{"compound": "As2 Ca1 Na2 Zn1", "space_group": "Pmc21", "method": "DFT (r2SCAN)", "theoretical least direct gap [eV]": 0.73}
{"compound": "La1 O6 Ra2 W1", "space_group": "R-3m", "method": "r²SCAN+U", "theoretical least direct gap [eV]": 1.40, "theoretical band gap with spin-orbit coupling [eV]": 1.08}
{"compound": "PdRhF6", "space_group": "R-3", "method": "hybrid DFT (HSE06)", "theoretical least direct gap [eV]": 1.59}
{"compound": "Se2 Tl1 Y1", "space_group": "R-3m", "method": "hybrid DFT (HSE06)", "theoretical least direct gap [eV]": 2.58, "theoretical band gap with spin-orbit coupling [eV]": 1.62, "theoretical least direct gap with spin-orbit coupling [eV]": 2.43}
{"compound": "Ag2BeSiS4", "space_group": "I-4", "method": "GW (G0W0 from r²SCAN)", "theoretical least direct gap [eV]": 3.71, "quasiparticle weight at valence top": 0.78, "quasiparticle weight at conduction bottom": 0.81, "theoretical band gap with spin-orbit coupling [eV]": 3.56, "theoretical least direct gap with spin-orbit coupling [eV]": 3.70}
{"compound": "Bi1 Er1 K2 Te4", "space_group": "P2/m", "method": "r²SCAN+rVV10", "remark": "4f levels left out", "theoretical least direct gap [eV]": 1.99}
{"compound": "C10H4I2", "space_group": "P21/c", "method": "hybrid DFT (HSE06)", "theoretical least direct gap [eV]": 3.39, "theoretical band gap with spin-orbit coupling [eV]": 3.35, "theoretical least direct gap with spin-orbit coupling [eV]": 3.35}
{"compound": "In2 P2 Sr1", "space_group": "P21/m", "method": "r²SCAN+rVV10", "theoretical least direct gap [eV]": 0.74}
{"compound": "Ag2 Cl8 Pb1 Zr1", "space_group": "P-1", "method": "hybrid DFT (HSE06)", "theoretical least direct gap [eV]": 3.16, "theoretical band gap with spin-orbit coupling [eV]": 3.02, "theoretical least direct gap with spin-orbit coupling [eV]": 3.02}
{"compound": "UPo3", "space_group": "P21/m", "method": "r²SCAN+rVV10", "theoretical least direct gap [eV]": 0.15, "theoretical band gap with spin-orbit coupling [eV]": 0.00}
{"compound": "Cl5 Cs2 I1 Sn2", "space_group": "Amm2", "method": "hybrid DFT (HSE06)", "theoretical least direct gap [eV]": 1.55, "theoretical band gap with spin-orbit coupling [eV]": 1.35, "theoretical least direct gap with spin-orbit coupling [eV]": 1.38}
{"compound": "As1 Ca6 N1 P2", "space_group": "P21/c", "method": "hybrid DFT (HSE06)", "theoretical least direct gap [eV]": 1.84, "theoretical band gap with spin-orbit coupling [eV]": 1.83}